Simulation summary

crystal  space group  case  method  remark  result  experiment
SrZn2SiAs  I4mm  -  optB88-vdW  -  formation enthalpy -0.42 eV/atom  -
Pb3Ge2S2Se3  R3m, no. 160  -  PET-OMat-S (machine-learned potential)  -  average volume per atom 26.3 Å3/atom  -
Hf5Mo  Cmmm  -  PET-MAD-S 1.6 (machine-learned potential)  -  arithmetic mean of the Voigt and Reuss shear moduli 56.62 GPa; Hill-averaged Young's modulus 143.3 GPa; Hill-averaged Poisson ratio 0.265; longitudinal sound speed in the polycrystalline material 3.699 km s⁻¹; polycrystalline shear wave velocity 2.090 km s⁻¹; elastic-constant Debye temperature TD 250.4 K  -
Rb2NiBr5  I4mm, no. 107  -  PBE0  doubtful: the step to a band edge, which was taken from another method's bands, may not hold here  calculated bandgap 1.69 eV  -
Sc2Zr2FeRuCo2  I4mm  -1.2% biaxial strain in the (001) plane  GGA-PBEsol  -  average volume per atom 15.2 Å3/atom  -
InGa3PSb3  P3m1  -3% uniaxial strain along [1-100], other dimensions held  HSE  doubtful  calculated lowest direct bandgap 0.267 eV  -
Ru7Pd  Im-3m, no. 229  lattice parameters set to Fe7Pd values  r²SCAN  -  calculated bandgap 0.00 eV  -
AuCl  I41/amd  +1.5% biaxial strain in the (001) plane  r²SCAN  doubtful  ⟨dNN⟩ 2.306 Å; min. Au–1NN distance 2.306 Å; maximum distance from Au to its first-shell neighbors 2.306 Å  -
Ca3In2Ge  Cmmm, no. 65  -  r²SCAN  -  density 4.376 g/cm3; ⟨dNN⟩ 3.139 Å; unit-cell parameter a 5.273 Å; unit-cell edge length b 17.09 Å; lattice constant c 3.557 Å; mean distance d_avg of the 14 nearest atoms from the Ge site 3.487 Å  -
ordered Hf0.5Zr0.5O2  Pmmn, no. 59  m/n superlattice, m = 2, n = 2  r²SCAN  -  Zr–neighbour distance averaged over the 4 closest atoms 2.070 Å  -
Cd2MgHg2ZnS6  Cm, no. 8  -2% (001) biaxial strain  GGA-PBEsol  -  calculated bandgap 0.78 eV  -
LiScCuAl  F-43m  on the lattice of LiScAuAl  GGA-PBEsol  -  lowest q = 0 optical phonon frequency ν_opt (minus sign if imaginary) 164.2 cm^-1  -
LiAg3Sr4As4  I-42m, no. 121  -  GGA-PBEsol  -  arithmetic mean of the Voigt and Reuss shear moduli 31.04 GPa; Hill-averaged Young's modulus 77.77 GPa; maximum zone-centre phonon frequency ω_max of the modelled cell 339.1 cm^-1; energy relative to the composition-weighted average of LiSrAs and AgSrAs in their P4/nmm forms -8.495 meV atom⁻¹; Hill-averaged Poisson ratio 0.253; longitudinal sound speed in the polycrystalline material 4.027 km s⁻¹  -
CaMg5Se6  C2/m  at 8 GPa  r²SCAN  -  maximum distance from Mg to its first-shell neighbors 2.701 Å; relative change in volume ΔV/V0 -9.788 %  -
In2GaAsSb2  P-4m2, no. 115  -  GGA-PBEsol  -  average volume per atom 30.4 Å3/atom  -
LaRuIrGa2  I-4m2, no. 119  -  HSE  -  B0 121 GPa  -
IrSbTe  P2_13, no. 198  -  PET-OMAD-S (machine-learned potential)  -  average volume per atom 22.0 Å3/atom  -
GaPSSe3  P1  on the lattice of GaAsSSe3  HSE  -  calculated bandgap 2.84 eV  -
Cd2Zn2Se3Te  Pm  -  Stillinger-Weber (force field)  -  B0 60 GPa  -
Cs5AgBr4  I4/mmm, no. 139  -  evGW0@r2SCAN  -  calculated lowest direct bandgap 3.816 eV  -
CdPb2As2  R-3m, no. 166  -  HSE12s  -  calculated bandgap 0.00 eV  -
Zr2S3Se  C2/m  -  vdW-DF-C09  doubtful  effective mass of electrons 0.46 m₀  -
beryllium oxide (BeO)  P6_3/m, no. 176  -  r²SCAN  -  unit-cell parameter a 6.398 Å; lattice constant c 2.748 Å; density 2.558 g/cm3; ⟨dNN⟩ 1.577 Å  BeO (alpha, P63mc): density = 3.03 g/cm³ (300 K)
SrCa2O3  P-3m1, no. 164  at p = 6 GPa  SOGGA11  -  average volume per atom 14.7 Å3/atom  -